First-principles data

When InAl6PAs6 (Imm2) (in the unit cell of GaAl6PAs6) is calculated with GGA-PBE, the electron effective mass m* is 0.37 m_e.
We ran GGA-PBE on zinc-blende Si0.5Ge0.5 and found that its electron effective mass m* is 0.27 m_e.